DFT results

InGa5Se5S [Cm] by r2SCAN+D3(BJ) => lowest optical phonon at the zone centre (negative if imaginary) 55.91 cm⁻¹
BaSrAuO2I [C2/m] by r²SCAN => mean electronic relative permittivity 3.865, long-wavelength refractive index (mean over directions) 1.966
HfCo5 [Cmmm] by GGA-PBEsol => bulk modulus 210 GPa
TaIrCu2 [I4/mmm] by GGA-PBEsol => density of states within about 0.2 eV of the Fermi level 0.505 states/eV per atom, mean Fermi velocity 4.577 10⁵ m/s, shear modulus (Hill average) 83.56 GPa, Young's modulus (Hill average) 224.4 GPa, elastic constant C11 336.6 GPa, elastic constant C12 247.5 GPa
ordered Ge0.5Si0.5C [P-6m2] by PET-OMAD-S+D3(BJ) (machine-learned potential) => volume 14.1 Å³ per atom
RhAg2CuAl4 [P3m1] by HSE => formation energy -0.36 eV per atom
NbCoMo4 [Cmm2], (001) in-plane biaxial strain of +1.6% by DFT-LDA => density of states within about 0.2 eV of the Fermi level 0.776 states/eV per atom
ordered CdS0.5Se0.5 [I41/amd], at p = 2 GPa by optB88-vdW => volume 21.4 Å³ per atom
CSi5 [I-4m2] by GGA-PBEsol (remark: without LO-TO splitting) => highest zone-center phonon 587 cm⁻¹
FeCo2AlC [P4/mmm] by MACE-MPA-0 (machine-learned potential) => lowest optical phonon at the zone centre (negative if imaginary) 121.8 cm⁻¹
Sr2Pt2InSi [P4mm] by HSE => density of states within about 0.2 eV of the Fermi level 0.585 states/eV per atom
Cd2HgS3 [P63mc] by r2SCANh => calculated smallest direct gap 1.393 eV